With r²SCAN+D3(BJ)-ATM, we obtain for a neutral Hg interstitial in Pd5HgAs (P4/mmm) (28-atom cell) a density of states within about 0.4 eV of the Fermi level of 0.292 states/eV per atom.

With r²SCAN+rVV10, we obtain for a neutral Zr vacancy in Zr2RhNiCu2In2 (P-4m2) (32-atom cell) a density of states within about 0.4 eV of the Fermi level of 0.585 states/eV per atom.

Calculations on Y3PdNiCuAl3 (P3) with vdW-DF-cx yield a density of states within about 0.4 eV of the Fermi level of 0.701 states/eV per atom.

Calculations on neutral Sb_Hf in calcium hafnium zirconium antimonide Ca2HfZrSb4 (P2/m) (32 atoms/cell) with HSE06 yield a density of states within about 0.4 eV of the Fermi level of 0.165 states/eV per atom.

With LDA, we obtain for Li_Au (next to 9 Au and 3 Cu) in intermetallic Au5Cu (P-62m) (1/30 substitution) (remark: doubtful: the average over energy may be far from the value at the Fermi level itself, and can even change the other way) a density of states within about 0.4 eV of the Fermi level of 0.278 states/eV per atom.

With PBEsol, we obtain for neutral Vac_Au (10-fold site) in magnesium gold arsenide MgAu5As (P4/mmm) (28 atoms/cell) a density of states within about 0.4 eV of the Fermi level of 0.374 states/eV per atom.

With PBEsol, we obtain for neutral Co_Pd (next to 4 Fe, 6 Ni and 2 Pd) in intermetallic Fe3CoPd2Ni6 (Pm) (24 atoms/cell) a density of states within about 0.4 eV of the Fermi level of 0.822 states/eV per atom, a spin polarisation near the Fermi level of -55.58 %, a net spin moment of the cell of 30.58 μB and a largest spin moment on one atom of 2.910 μB.

Calculations on intermetallic Mg4La2RhAg (Amm2) with r2SCAN yield a density of states within about 0.4 eV of the Fermi level of 0.571 states/eV per atom.

With PBEsol, we obtain for a neutral Ag vacancy in Ag4BiSb (F-43m) (24-atom cell) a density of states within about 0.4 eV of the Fermi level of 0.387 states/eV per atom.

With PBEsol, we obtain for Pb_Nb (5-fold site) in gamma-Nb4N3 (dopant: Pb, 5%) a density of states within about 0.4 eV of the Fermi level of 0.417 states/eV per atom.

Calculations on La6In2C (Fm-3m) with PBEsol yield a density of states within about 0.4 eV of the Fermi level of 0.991 states/eV per atom.

With N12, we obtain for neutral Al_Ti in titanium aluminum nitride Ti6Al2N (P-3m1) (27 atoms/cell) a density of states within about 0.4 eV of the Fermi level of 1.013 states/eV per atom.

Calculations on Bi_In (site 3 of 3) in intermetallic Pt3In2 (P6_3/mmc) (1/16 substitution) with rMS-RPBEl yield a density of states within about 0.4 eV of the Fermi level of 0.248 states/eV per atom.

With HISS, we obtain for Sr_Hf in hafnium zinc nitride Hf3Zn3N (Fd-3m) (1/12 substitution) (remark: doubtful: the average over energy may be far from the value at the Fermi level itself, and can even change the other way) a density of states within about 0.4 eV of the Fermi level of 0.432 states/eV per atom.

With PBEsol, we obtain for AuAgPd2In2 (Cm) a density of states within about 0.4 eV of the Fermi level of 0.356 states/eV per atom.

With SOGGA, we obtain for Pb_V in vanadium aluminium carbide MAX phase (dopant: Pb, 6.25%) a density of states within about 0.4 eV of the Fermi level of 0.548 states/eV per atom.

With r2SCAN, we obtain for Ba2Pt6GeAs (R-3m) a density of states within about 0.4 eV of the Fermi level of 0.367 states/eV per atom.

Calculations on neutral O_i in titanium zinc nitride Ti4ZnN2 (Cmcm) (42 atoms/cell) with r²SCAN+D3(BJ) yield a density of states within about 0.4 eV of the Fermi level of 0.431 states/eV per atom.

Calculations on MnAl (manganese aluminum) (Pm-3m) with v2-sregTM yield a density of states within about 0.4 eV of the Fermi level of 0.895 states/eV per atom, a spin polarisation near the Fermi level of -76.61 % and a largest spin moment on one atom of 1.882 μB. When MnAl (τ, P4/mmm) is measured, the ordered moment is 1.94 μB (for Mn).

With rev-vdW-DF2, we obtain for Ga_In (6-fold site) in indium sulfide In3S4 (I4_1/amd) (1/12 substitution) a density of states within about 0.4 eV of the Fermi level of 0.303 states/eV per atom.

With HSE06, we obtain for Ga_Sn (site 2 of 3) in intermetallic MgLa2Sn8 (Cmmm) (1/24 substitution) a density of states within about 0.4 eV of the Fermi level of 0.442 states/eV per atom.

Calculations on intermetallic Zn2Pt19Ag15 (Cm) (distant pair) with LDA yield a density of states within about 0.4 eV of the Fermi level of 0.723 states/eV per atom.

Calculations on intermetallic AgSn2Bi (P2_1/m) with r2SCAN yield a density of states within about 0.4 eV of the Fermi level of 0.431 states/eV per atom.

With PBEsol, we obtain for S substituting for O (site 5 of 7) in LaTi3O7 (P21/m) (1 in 28) (remark: doubtful: the average over energy may be far from the value at the Fermi level itself, and can even change the other way) a density of states within about 0.4 eV of the Fermi level of 0.294 states/eV per atom.

Calculations on neutral Au_Cu (13-fold site) in intermetallic Au4Cu3 (I4/mmm) (35 atoms/cell) with GAM yield a density of states within about 0.4 eV of the Fermi level of 0.282 states/eV per atom.

With optB88-vdW, we obtain for neutral Al_Ga in intermetallic Fe5GaAl2 (I4/mmm) (32 atoms/cell) a density of states within about 0.4 eV of the Fermi level of 1.022 states/eV per atom, a spin polarisation near the Fermi level of -25.80 %, a net spin moment of the cell of 17.11 μB and a largest spin moment on one atom of 2.121 μB.

With r2SCAN, we obtain for NiP2 (Pnnm) a density of states within about 0.4 eV of the Fermi level of 0.209 states/eV per atom.

With BEEF-vdW, we obtain for neutral Vac_La in lanthanum yttrium sulfide La3Y5S8 (R-3m) (32 atoms/cell) a density of states within about 0.4 eV of the Fermi level of 0.475 states/eV per atom.

With MS1, we obtain for P_B in AlB2-type zirconium boride (P6/mmm) (1/16 substitution) a density of states within about 0.4 eV of the Fermi level of 0.195 states/eV per atom.

With HSE06, we obtain for neutral Vac_Mo (site 3 of 4) in Zr4Mo4CN7 (Pm) (32 atoms/cell) a density of states within about 0.4 eV of the Fermi level of 0.252 states/eV per atom.

Calculations on VMoMn4 (F-43m) with WC yield a density of states within about 0.4 eV of the Fermi level of 1.430 states/eV per atom.

Calculations on Ru_Ir (next to 10 Ir and 2 Mn) in intermetallic MnIr8 (I4/mmm) (1/24 substitution) with optPBE-vdW yield a density of states within about 0.4 eV of the Fermi level of 0.901 states/eV per atom, a spin polarisation near the Fermi level of 3.87 % and a largest spin moment on one atom of 2.055 μB.